* strontium copper oxychloride (space group #139), at the r2SCAN+D4 geometry: HSE06 (remark: on the structure from r²SCAN+D4, of the electrons alone, at long wavelengths) index of refraction 1.94, birefringence 0.137
* lithium tetraborate (space group #110), using the r2SCAN-rVV10 relaxed structure: r2SCAN (remark: of the electrons alone, at long wavelengths) index of refraction 1.60, birefringence 0.0546 [measured: refractive index = 1.612 (at 589 nm, middle principal value), size of the birefringence = 0.055 (at 1014 nm)]
* delta3-molybdenum mononitride: r²SCAN+rVV10 net magnetization 0.00 Bohr magnetons per atom
* Ba2B10O17 (space group #2): HSE06+D3 unit-cell parameter a 6.693 Å, b-axis length 9.824 Å, lattice parameter c 9.997 Å, interaxial angle alpha 76.72 degrees, interaxial angle β 83.08 degrees, lattice angle γ 73.33 degrees